Computed values

Crystal & Space group & System & observed & Method & Remark & Result \\
\hline
In$_{5}$NP$_{3}$As & Imm2 & - & - & r²SCAN & - & lattice constant a 4.094 angstrom; b 4.095 angstrom; lattice parameter c 28.45 angstrom; mass density 5.264 g/cm^3; average nearest-neighbor distance 2.467 angstrom \\
FrAg$_{3}$S$_{2}$ & P-3m1 & - & - & GGA-PBEsol & - & E$_{form}$ -0.41 eV atom⁻¹ \\
GaBr$_{2}$I & C2/m & - & - & r²SCAN+rVV10 & - & volume 32.8 Å³ per atom \\
MgSc2GeO6 & R3 & - & - & r²SCAN & - & softest optical mode frequency at q = 0 (negative if unstable) 207.8 1/cm; average ε$_{∞}$ 3.983; mean long-wavelength refractive index 1.996; optical anisotropy Δn (n$_{e}$ − n$_{o}$) -0.051 \\
SrGa$_{4}$S$_{7}$ & C2/c & - & - & GGA-PBEsol & - & volume 24.0 Å³ per atom \\
Mo$_{2}$RhIr & Pmmm & - & - & HISS & - & theoretical energy gap 0.00 eV \\
YTaN$_{2}$O & Fmm2 & - & - & GGA-PBEsol & - & electron effective mass 0.43 m₀ \\
CaO$_{2}$ & Cmcm & - & - & r²SCAN+rVV10 & - & theoretical minimum vertical band gap 3.297 eV \\
CsKRb2Br4F4 & Amm2 & - & - & r²SCAN & - & E$_{form}$ -2.01 eV atom⁻¹ \\
monoclinic Cu$_{2}$GeS$_{3}$ & - & - & formation enthalpy = -226 kJ/mol (298 K, EMF) & optB88-vdW & - & E$_{form}$ -0.46 eV atom⁻¹ \\
CsAgF$_{2}$ & R-3m & - & - & mTASK & - & theoretical energy gap 4.98 eV \\
BaAg$_{2}$GaS$_{4}$ & I-42m & - & - & vdW-DF3-opt2 & - & volume 22.7 Å³ per atom \\
BaCaZnTe3 & Cmcm & - & - & r²SCAN & - & electron effective mass 0.37 m₀ \\
TiHfNbIr & F-43m & - & - & r²SCAN & - & mass density 12.62 g/cm^3; average nearest-neighbor distance 2.796 angstrom; lattice constant a 6.457 angstrom; ⟨d$_{NN}$⟩ (Hf site, 8-fold coordination) 2.796 angstrom \\
In$_{2}$S$_{2}$Se & Imm2 & - & - & r²SCAN+D3(BJ) & doubtful: it includes the strain energy of another functional's geometry & E$_{form}$ -0.75 eV atom⁻¹ \\
cubic RbBH4 & F-43m & - & - & r²SCAN & - & volume 13.8 Å³ per atom \\
BaSrTa$_{2}$N$_{2}$S$_{4}$ & I4mm & - & - & GGA-PBEsol & - & E$_{form}$ -1.31 eV atom⁻¹ \\
In$_{2}$Ga$_{2}$PSb$_{3}$ & Cm & - & - & SevenNet-l3i5 (machine-learned potential) & without LO-TO splitting & maximum zone-center phonon frequency (no LO-TO splitting) 320 1/cm \\
FeCo$_{4}$Pd & P3m1 & in the FeCo$_{4}$Ni lattice & - & LAK & - & magnetization M 1.71 μB per atom \\
CaSc$_{2}$HfO$_{6}$ & R-3 & - & - & MACE-MPA-0 (machine-learned potential) & - & G$_{H}$ 55.83 GPa; Young's modulus (Voigt–Reuss–Hill average) 140.4 GPa; elastic constant C$_{11}$ 264.6 GPa; elastic constant C$_{12}$ 84.72 GPa; elastic constant C$_{13}$ 26.74 GPa; elastic constant C$_{33}$ 133.2 GPa \\
Al$_{4}$PSb$_{3}$ & R3m & - & - & rSCAN & - & theoretical minimum vertical band gap 0.652 eV \\
Sc$_{6}$As$_{2}$PSe$_{3}$ & C2/m & +2.4% [100] uniaxial strain, lateral dimensions fixed & - & PET-OMat-S (machine-learned potential) & - & strain energy 5.914 meV/atom; σ (uniaxial, tension positive) 3.761 GPa \\
Na$_{3}$LuF$_{6}$ & R3 & - & - & HSE & - & mass density 4.076 g/cm^3; average nearest-neighbor distance 2.183 angstrom; lattice constant a 5.754 angstrom; lattice parameter c 15.26 angstrom; ⟨d$_{NN}$⟩ (F site, 4-fold coordination) 2.295 angstrom \\
Al$_{2}$B$_{2}$P$_{3}$Sb & R3m & - & - & HSE & - & volume 17.6 Å³ per atom \\
SrSc$_{2}$HfO$_{6}$ & R-3 & - & - & TM & - & electron effective mass 1.42 m₀ \\
ScNbO4 & C2/c & - & - & vdW-DF2 & doubtful & hole eff. mass (directional harmonic avg.) 2.453 m₀ \\
TiFeCuIn & F-43m & - & - & DFT-LDA & not the ground state & volume 13.7 Å³ per atom \\
MgSn$_{5}$ & R32 & - & - & DFT-LDA & - & DOS within ~0.2 eV of E$_{F}$ 0.516 states/eV per atom \\
CaLa$_{3}$Fe$_{4}$C$_{4}$ & I4mm & - & - & GGA-PBEsol & - & volume 16.3 Å³ per atom \\
Sc$_{6}$NiRu$_{2}$Ir$_{3}$ & C2/m & uniaxial strain ε = +1% along [010] & - & r²SCAN & - & DOS within ~0.4 eV of E$_{F}$ 0.331 states/eV per atom; strain energy 1.120 meV/atom; σ (uniaxial, tension positive) 2.129 GPa \\
MoNiAl2 & P4/mmm & - & - & optB88-vdW & - & theoretical energy gap 0.00 eV \\
PbMoSe$_{4}$ & I4$_{1}$/a & - & - & r²SCAN & doubtful & electron effective mass 2.30 m₀ \\